Calculated properties

Crystal; Space group; Functional; Remark; Energy relative to the bcc structure [meV/atom]
Yb; Fm-3m; PET-OMat-S (machine-learned potential); -; -81.69
Be; P42/mnm; PET-OMat-S (machine-learned potential); -; -43.19
hcp Cu; -; RPBE; doubtful: it includes the strain energy of another functional's geometry; -29.93
hcp Co; P63/mmc; PET-OMat-S (machine-learned potential); -; -102.3
Zr; Ibam, No. 72; MACE-MPA-0 (machine-learned potential); -; -60.64
4H-Ag; P63/mmc; r2SCAN; doubtful: it includes the strain energy of another functional's geometry; -27.26